First-principles data

* gaseous Mo(NCMe)2, name: bis(acetonitrile)molybdenum: ωB97M-V//ωB97X-D3(BJ) (remark: spin-contaminated) RMS radius of the excess-electron orbital in the relaxed anion 1.9 Å
* Ru2Al3 (I4/mmm, #139), Ru_{i} defect: r2SCAN (remark: not checked against measurements; a lower path may exist; uses lower magnetic states in which it wasn't relaxed) saddle-point volume minus initial-state volume for a basal-plane jump -0.6 Å^3, Vineyard attempt frequency in the basal plane 3.7 THz, modulus of the saddle-point imaginary phonon frequency for migration perpendicular to the c axis 1.8 THz
* Al2O3(0001) (α phase, clean surface), surface Al atom (bonded to 3 O, and to Se of the adsorbate; 0.6 Å above the adsorbate-free surface's top heavy atom) beside reacted H2Se (split into HSe (on Al) and H (on O)), adsorbate coverage of 0.73 per nm²: r²SCAN ΔSCF on r²SCAN+rVV10 geometries (remark: its lab check passed, but had no case like this; other products may be lower) Al 2p3/2 core-level shift with respect to the substrate line -0.32 eV, initial-state part of BE(Al 2p3/2) − BE(substrate Al 2p3/2) -0.44 eV, Al 2p3/2 core-level shift from the substrate line (final-state part only) 0.12 eV
* tetragonal barium metatitanate (P4mm, #99), Na_{Ti} defect: r²SCAN with HSE06 band edges + a polaron self-interaction correction (remark: the perfect host is probably unstable at 0 K) zero-phonon line for electron capture in charge state -2 2.88 eV, lattice relaxation energy for electron capture by the -2 charge state 1.15 eV, average phonon energy ⟨ħω⟩ for electron trapping at a defect of charge -2 56 meV, lower bound on the electron–phonon coupling strength (Huang–Rhys S) for electron capture at defect charge -2 20.3, classical energy barrier to non-radiative electron capture by the defect in charge state -2 0.66 eV, emission FWHM at 300 K for electron capture in charge state -2 0.67 eV
* amorphous SiO2 with 4.1×10¹⁴ OH/cm², reaction O-H* + Hf(NO3)4 → O-Hf(NO3)3* + HNO3 at a full inhibitor layer of acetic acid (bound by AcOH + OH* → C2H3O2* + H2O; 3.4 per nm²), A = 1.45 nm², P = 10 Pa: transition-state theory on ωB97M-V//r²SCAN+rVV10 (remark: not checked against measurements; one patch of a glass that a learned potential made; the slab has a lower form; with estimated vibrations) lg(r_net / s⁻¹) per site, competing pathways excluded, T = 150 °C -6.6, lg(r_net / s⁻¹) per site, competing pathways excluded, T = 250 °C -4.8, lg(r_net / s⁻¹) per site, competing pathways excluded, T = 350 °C -4.6
* O-deficient site (V_O) with added N close to the a-SiO2/a-InGaZnO4 interface, at a depth of 1.2 Å in amorphous InGaZnO4 from interface 2: HISS (remark: one site in one model; includes a wider rearrangement of the stack; the same calculation in HSE06 missed its lab check) +2/0 trap level above the valence band edge of amorphous InGaZnO4 1.81 eV
* hydrogen adatom on the HfSi (210) facet terminated by Si (axis convention b < c < a): optB88-vdW//rev-vdW-DF2 (remark: the same calculation in rev-vdW-DF2 missed its lab check) ΔE_form, H2(g) reference -0.21 eV
* H-covered Si(001)-(2×1) with rebonded SB step edges, apart from the reacting sites, reaction Si2H6(g) → SiH3* + SiH3* (dissociative adsorption) at two neighbouring rebonded atoms at a step's foot (bare Si and bare Si), 4.73 nm² slab cell: HSE06-D3(BJ)//r²SCAN+rVV10 (remark: not checked against measurements) adsorption energy before reaction (negative if bound) -0.59 eV, product energy referenced to the separated reactants -2.96 eV
* non-crystalline In–Ga–Zn oxide with [In]:[Ga]:[Zn] = 3:1:2, O atom (neighbours Zn at 1.97 Å (which has 4 O), Zn at 2.02 Å (4 O), In at 2.08 Å (5 O), Zn at 2.10 Å (5 O); 2.47 Å from the defect) at an O vacancy (charge +2; the missing O was bonded to 2 In and 2 Zn; nearest metals Zn at 2.1 Å, In at 2.4 Å, In at 2.5 Å, Zn at 2.5 Å and In at 3.2 Å), broadening width 1 eV, energies corrected to reproduce the experimental peak in ZnO: r²SCAN with a full core hole (remark: not checked against measurements; a learned potential made the glass) maximum cross-section σ_max of the 1st of 3 O K-edge absorption peaks 0.94 Mb, O K-edge XAS peak cross-section (peak 2 of 3) 0.66 Mb, O K-edge absorption cross section at the 3rd of 3 peaks 0.52 Mb
* reaction of H3PO4 with Ge(OH)3(OGeF2(OH)) in aqueous solution to form P(O)(OH)2(OGeF2(OH)) and Ge(OH)4, 1 M undissociated species in pure water, implicit solvent only: LC-ωPBE-D3(BJ)/SMD//B3LYP-D4 (remark: checked against only a few measurements) free-energy change ΔG from reactants to products at 25 °C 13.2 kJ/mol
* free-standing defect-free h-BN monolayer with one Ir adatom, at 2% biaxial tensile strain: RPBE on r²SCAN+rVV10 geometries (remark: not checked against measurements; assumes that the spin changes freely) out-of-plane migration barrier through the layer from the landing site 4.09 eV
* 3-atom palladium nucleus on clean TiN(111) (Ti-terminated), best structure from the search, no reaction with the substrate: PBEsol (remark: the same calculation in r2SCAN+rVV10 missed its lab check; includes a change of the slab's own moment; the slab's magnetism may be an artefact) energy per atom above the bulk-metal reference -0.74 eV, energy released per atom on forming the adsorbed cluster from free gas-phase atoms (positive if exothermic) 5.18 eV
* gas-phase dissociative ionization e⁻ + EtCHO → CH3CHCHO + H⁺ + 2 e⁻, parent molecule: propanal: PBE0-D3(BJ)//ωB97X-D3(BJ) 0 K thermochemical threshold energy 17.24 eV
* amorphous In-Ga-Zn oxide (In:Ga:Zn = 1:3:2), O atom (neighbours Ga at 1.82 Å (which has 4 O), Ga at 1.83 Å (4 O), Zn at 2.06 Å (4 O); 3.9 Å from the defect) at an O vacancy (charge 0; the missing O was bonded to 1 In, 1 Ga and 1 Zn; nearest metals Zn at 1.7 Å, In at 2.0 Å, Ga at 2.6 Å, Zn at 3.2 Å and Ga at 3.6 Å): LAK ΔSCF on r²SCAN geometries (remark: not checked against measurements; a learned potential made the glass) O 1s binding energy relative to the average for oxygen in the defect-free film -0.02 eV
* non-crystalline In–Ga–Zn oxide with [In]:[Ga]:[Zn] = 1:2:1, In atom (bonded to 6 O; to 5 O without the defect; 2.64 Å from the defect) at an O vacancy holding one H (charge +1; as H on metal; the missing O was bonded to 3 In and 1 Ga; nearest metals In at 1.9 Å, In at 2.5 Å, In at 2.6 Å, Ga at 2.7 Å and Zn at 3.0 Å): r2SCAN (remark: not checked against measurements; a learned potential made the glass; includes a lasting rearrangement of the glass; without the cell's charged background, about 0.2 eV higher per unit of positive charge; with the core hole its sign may differ) initial-state In 1s binding energy relative to the average for indium in the defect-free film 0.49 eV, change in the atom's initial-state In 1s binding energy on introducing the defect -0.18 eV
* monoclinic HfO2 (P21/c), Na on Hf's site, net spin 3 μB at charge +2 and 2 μB at charge +1: HSE06 (remark: the spin is unsure; the same atoms are lower as another defect; such energies were too low in their lab check) photon energy of vertical emission on electron capture at charge +2, if radiative 3.73 eV
* H-terminated Ge(001)-(2×1), neutral As atom on Ge's site, 1.28 nm² slab cell: rev-vdW-DF2//r²SCAN+rVV10 (remark: r2SCAN+rVV10 missed its lab check) E_seg(9→1), top layer, negative = favourable 0.06 eV, ΔE(9→2), negative when favorable -0.15 eV, E_seg(9→3), inter-row site, negative = favourable 0.02 eV, layer-9-to-layer-3 segregation energy, beneath-dimer-row position, negative values favour segregation -0.16 eV, fourth-layer segregation energy between the dimer rows, referenced to the ninth layer, negative if favourable -0.02 eV, segregation energy from the ninth to the fourth atomic layer (under a dimer row), negative if favourable -0.08 eV
* amorphous In-Ga-Zn oxide (In:Ga:Zn = 10:1:1), In atom (with a share of the trapped electrons; neighbours O at 2.03, 2.15, 2.16 and 2.29 Å; nearest metal In at 3.01 Å; 1.93 Å from the defect) at an O vacancy (charge 0; the missing O was bonded to 4 In; nearest metals In at 1.9 Å, In at 2.1 Å, In at 2.3 Å, In at 2.3 Å and In at 3.4 Å): LAK ΔSCF on r²SCAN geometries (remark: not checked against measurements; a learned potential made the glass) In 3d binding energy relative to the average for indium in the defect-free film -0.37 eV
* gas-phase reaction Ge(NEt2)4 → Ge(NEt2)3 + NEt2: PBE0-D3(BJ) reactant Ge-N distance to the leaving group 1.830 Å, total WMBO to the leaving ligand 0.82, reciprocal of the compliance constant of the bond that breaks 334 N/m, net Bader charge on the leaving group in the reactant -0.56 e, vertical bond dissociation energy, electronic energy only 330 kJ/mol
* the reaction Al(N(CH3)2)(acac)* → Al(N(CH3)2)* + acac* on Al/Ir-terminated IrAl(110), acac: acetylacetonate: optB88-vdW//rev-vdW-DF2 (remark: this method puts whole depositions too far uphill) reaction energy E_rxn, non-interacting separate adsorbates 1.32 eV
* bare W(110), full inhibitor layer of hexanethiol (bound by HexSH → C6H13S* + ½ H2), 1.48 nm² cell, 6.1 molecules per nm²: r²SCAN+rVV10 maximum gap diameter in the layer after loss of its most weakly bound molecule 3.1 Å, fraction of the surface shadowed by the molecules' van der Waals spheres 0.99, D_max of the openings in the layer 0.3 Å, average layer height above the surface, taken at the molecules' uppermost atoms 10.6 Å
* aqueous oxidation of the Si-Si bond of SiH3-SiH3 (a cluster model of silicon) by peracetic acid with HF, 3 extra waters included explicitly, relative to the preassociated etchant at 1 M, single-step oxidation path: ωB97M-V/SMD//B3LYP-D4 (remark: this method missed its lab check; the change with temperature is unreliable) free energy of activation ΔG_act (80 °C, max. rise from reactants or any prior minimum) 130.0 kJ/mol, lg(k/s⁻¹) per bond from Eyring theory at 80 °C and c(preassociated etchant) = 1 mol/L -6.4
* polar orthorhombic (Pca21) HfO2 with Ti on 6.25% of the cation sites, (111) film at -3% biaxial strain, one quasi-random Hf30Ti2O64 cell, single domain, axis 1 the long one and 3 along the polarization as counted from fluorite: r2SCAN (remark: not checked against measurements) stiffness tensor element c11 458 GPa, stiffness tensor element c22 436 GPa, stiffness tensor element c33 413 GPa, stiffness tensor element c23 146 GPa, stiffness tensor element c13 142 GPa, stiffness tensor element c12 189 GPa
* amorphous InGaZnO4 (cooled at 270 K/ps), Ga atom (bonded to 4 O; 3.97 Å from the defect) at an O vacancy (charge +2; the missing O was bonded to 1 In, 1 Ga and 1 Zn; nearest metals Ga at 1.7 Å, Zn at 2.4 Å, In at 2.9 Å, Zn at 3.1 Å and In at 3.6 Å): r2SCAN (remark: such values missed their lab check; a learned potential made the glass; the structure isn't a minimum in HSE06) nuclear quadrupole coupling constant C_Q of ⁷¹Ga 17.0 MHz, EFG tensor asymmetry 0.54
* adsorbed WO2Cl on Si-terminated tetragonal WSi2(112): r²SCAN+rVV10//rev-vdW-DF2 (remark: the same calculation in rev-vdW-DF2 missed its lab check) E_ads (negative if bound) -5.24 eV, ΔE_f [W(s), HCl(g), H2O(g), H2(g) reference] -3.24 eV
* intermediate minimum on the reaction profile for Ga–P scission by OH⁻ in the water-solvated GaP model cluster Ga(OH)2(H2O)-PH2, 2 further explicit waters, etchant at 1 mol/L, hydrolysis; at this point: with the bond broken and no new group other than water on the metal: B3LYP-D4/C-PCM interatomic distance r(Ga-P) for the bond to the departing group 4.013 Å
* As migration along the Σ5 (310)[001] symmetric tilt grain boundary in fcc Cu: r2SCAN (remark: this method missed its lab check) migration energy of the As–vacancy pair on Cu sites along [001] 0.68 eV, migration energy of the As–vacancy pair on Cu sites along [1-30] 0.98 eV, migration energy of the As interstitial or interstitialcy along [001] 0.56 eV, migration energy of the As interstitial or interstitialcy along [1-30] 0.85 eV
* a single Cu adatom on bare ZrN(100), unreacted with the surface: r²SCAN+rVV10 (remark: this method missed its lab check) E_bind vs. free atom (> 0 if bound) 2.48 eV
* tantalum(III) nitride (P-6m2, #187), WC-type, (0001)[1-100] shear under constant 2 GPa hydrostatic tension, other stress components relaxed, stress and strain relative to the hydrostatic state: r2SCAN strain perpendicular to the slip plane at a shear strain of 1.4% 0.0 %, strain perpendicular to the slip plane at a shear strain of 3.5% 0.1 %, strain perpendicular to the slip plane at a shear strain of 7% 0.2 %, strain perpendicular to the slip plane at a shear strain of 10.5% 0.5 %, strain perpendicular to the slip plane at a shear strain of 12.2% 0.7 %, strain perpendicular to the slip plane at a shear strain of 14% 0.9 %
* gaseous La(OMe)2, name: dimethoxolanthanum: ωB97M-V//ωB97X-D3(BJ) energy of the optimised cation relative to the vertically ionised molecule -0.18 eV, E(anion, optimized) − E(anion, neutral geometry) 0.02 eV
* the gas-phase dissociative electron attachment e⁻ + Cu(NH2)2 → Cu(NH2) + NH2⁻: CCSD(T)//ωB97X-D3(BJ) (remark: not checked against measurements) 0 K thermochemical threshold energy 1.92 eV
* aqueous reaction H8N4Si2 (SMILES N[Si]1(N)N[SiH2]N1) + H3PO4 → Si(NH2)2(NHSiH2NH2)(OP(O)(OH)2), 1 M undissociated species in pure water, implicit solvent only: ωB97M-V/SMD//B3LYP-D4 (remark: checked against only a few measurements) free-energy change ΔG from reactants to products at 25 °C -126.9 kJ/mol, electronic reaction energy -188.1 kJ/mol